Computed values

formula  case  method  remark  ¹⁷O NMR quadrupolar coupling parameter C_Q [MHz]
a-GaZnO (Ga:Zn = 1:5)  O atom (bonded to 1 Ga and 2 Zn; to 1 Ga and 3 Zn without the defect; 3.26 Å from the defect) at an O vacancy holding two H (charge 0; as two H on metals; the missing O was bonded to 2 Ga and 1 Zn; nearest metals Ga at 1.8 Å, Zn at 2.0 Å, Ga at 2.8 Å, Zn at 3.2 Å and Zn at 3.3 Å)  LAK on r²SCAN geometries  such values missed their lab check; a learned potential made the glass; includes a lasting rearrangement of the glass  2.70
amorphous Ga-Zn oxide (Ga:Zn = 1:1)  O atom (bonded to 1 Ga and 2 Zn; 2.47 Å from the defect) at an O vacancy holding one H (charge -1; as H on metal; the missing O was bonded to 2 Ga and 2 Zn; nearest metals Ga at 1.1 Å, Ga at 1.7 Å, Zn at 2.3 Å, Zn at 2.4 Å and Zn at 3.5 Å)  HSE06 on r²SCAN geometries  such values missed their lab check; a learned potential made the glass; metals trap two of the electrons  4.56
InGaZnO4 with an amorphous structure  O atom (bonded to 1 In, 1 Ga and 1 Zn; 3.99 Å from the defect) at an O vacancy holding one H (charge -1; as H on metal; the missing O was bonded to 2 In, 1 Ga and 1 Zn; nearest metals In at 1.8 Å, Zn at 1.9 Å, Ga at 2.3 Å, In at 2.6 Å and Zn at 3.0 Å)  LAK on r²SCAN geometries  such values missed their lab check; a learned potential made the glass; it may ionize in a larger cell; metals trap two of the electrons, and in HSE06 such forms are almost never as stable as charge +1  4.00
amorphous In-Ga-Zn oxide (In:Ga:Zn = 5:1:6)  O atom (bonded to 1 In and 3 Zn; 3.03 Å from the defect) at interstitial H (charge -1; as a hydroxyl; nearest metals Zn at 2.3 Å, Zn at 2.6 Å, In at 2.7 Å, In at 2.9 Å and In at 2.9 Å)  LAK on r²SCAN geometries  such values missed their lab check; a learned potential made the glass; it may ionize in a larger cell; metals trap two of the electrons, and in HSE06 such forms are almost never as stable as charge +1; includes a lasting rearrangement of the glass  -2.29
a-InZnO (In:Zn = 1:5)  O atom (bonded to 4 Zn; 3.16 Å from the defect) at an O vacancy (charge +2; the missing O was bonded to 1 In and 3 Zn; nearest metals Zn at 1.7 Å, Zn at 1.9 Å, Zn at 2.5 Å, In at 2.7 Å and Zn at 3.3 Å)  HSE06 on r²SCAN geometries  such values missed their lab check; a learned potential made the glass; includes a lasting rearrangement of the glass; the sign means little, as η is near 1  3.13
amorphous indium gallium zinc oxide with an atomic ratio of In:Ga:Zn = 2:1:1  O atom (bonded to 2 In and 2 Zn; 3.98 Å from the defect) at interstitial H (charge -1; as a hydroxyl; nearest metals Ga at 2.4 Å, In at 2.5 Å, Ga at 2.7 Å, Zn at 2.7 Å and In at 2.7 Å)  LAK on r²SCAN geometries  such values missed their lab check; a learned potential made the glass; metals trap two of the electrons, and in HSE06 such forms are almost never as stable as charge +1; includes a lasting rearrangement of the glass  -1.75
a-GaZnO (Ga:Zn = 2:1)  O atom (bonded to 2 Ga and 1 Zn; 2.71 Å from the defect) at interstitial H (charge -1; as a hydroxyl; nearest metals Ga at 2.4 Å, Ga at 2.6 Å, Ga at 2.8 Å, Ga at 2.9 Å and Ga at 3.1 Å)  HSE06 on r²SCAN geometries  such values missed their lab check; a learned potential made the glass; metals trap two of the electrons  5.45
amorphous Ga2O3  O atom (bonded to 3 Ga; 3.43 Å from the defect) at an O vacancy (charge +2; the missing O was bonded to 3 Ga; nearest metals Ga at 1.9 Å, Ga at 1.9 Å, Ga at 2.0 Å, Ga at 3.1 Å and Ga at 3.2 Å)  LAK on r²SCAN geometries  such values missed their lab check; a learned potential made the glass  3.95